Calculated properties

Q: What does DFT-r2SCAN give for the recoil ejection of Si from the surface of Si₀.₅Ge₀.₅(100)-(2×1):H surface with one H bonded to each dimer atom (kick along the outward normal to the Si atom, which has 3 Si-Ge and 1 Si-Si bonds to the surface and lies 2.69 Å below the highest atom, 1.22 nm² cell at 0 K)?
A: The mean length of its Si-Ge bonds to the surface before the kick is 2.40 Å and the length of its Si-Si bond to the surface (before the kick) is 2.35 Å.